Calculated properties

At the BEEF-vdW level, tetragonal AlY4As5 (I4/m) (remark: doubtful: it includes the strain energy of another functional's geometry) shows a formation energy from the elements of -1.16 eV per atom.
According to PET-OMat-S (machine-learned potential), Cr3Si-type Nb3Si ((111) biaxial strain, ε∥ = +2.4%, ε⊥ = 0) has a strain-induced change in total energy of 21.90 meV per atom and a half-trace of the in-plane stress tensor (compression negative) of 8.179 GPa.
At the MACE-MPA-0 (machine-learned potential) level, tetragonal ZnPt2Co (P4mm) shows a formation energy from the elements of -0.17 eV per atom.
According to optPBE-vdW, rhombohedral Sn2Cd2MgSe5 (R3m) (R3m atomic arrangement with 30% mixed pairs) (remark: doubtful: it includes the strain energy of another functional's geometry) has a relative energy taking the R3m atomic ordering with 20% unlike-species pairs as zero of 1.111 meV per atom.
At the rVV10 level, CoPt5Zn4 (P4/mmm) shows a DOS near EF (about ±0.2 eV) of 0.452 states/eV per atom, a spin polarisation near the Fermi level of -40.59 %, a G_VRH of 64.23 GPa, a Hill-averaged Young's modulus of 171.5 GPa, a second-order elastic constant C11 of 293.4 GPa and a second-order elastic constant C12 of 90.49 GPa.
At the PET-OMat-S (machine-learned potential) level, hexagonal Co3Ir3W2 (P-6m2) shows a second-order elastic constant C44 of 139.3 GPa, a polycrystalline Poisson's ratio ν (Hill average) of 0.270, a longitudinal acoustic velocity (polycrystalline average) of 5.436 km/s, a S-wave velocity of the polycrystalline material of 3.050 km/s and a θD from the mean sound velocity of 425.5 K.
At the DFT-HSE06 level, rhombohedral AuIn4Sb5 (R-3m) (lattice parameters set to In4GaSb5 values) (remark: doubtful) shows a DOS near EF (about ±0.2 eV) of 0.443 states/eV per atom.
According to DFT-r2SCAN, monoclinic AlGa3N3Sb (Pm) has an atomic volume of 15.8 Å³ per atom.
According to DFT-HSE06, β-cristobalite-type GeO2 (I-42d) has a bulk modulus B of 29 GPa. In the lab, GeO2 (rutile, P42/mnm) shows a bulk modulus of 258 GPa (K' assumed 7).
At the DFT-r2SCAN level, Ba2MnB2O6 (C2/m) (spins alternating (010) planes) shows a maximum site-projected spin moment of 4.552 μ_B and an energy relative to the FM-initialized state of -5.09 meV per Mn atom.
At the MS2 level, orthorhombic Cu5Zn2Ni (Pmmm) shows a DOS near EF (about ±0.2 eV) of 0.361 states/eV per atom.
At the DFT-PBEsol level, trigonal Zn2Cd3MgTe6 (P3m1) (remark: without LO-TO splitting) shows a highest-frequency Γ mode without LO–TO splitting of 274 cm-1.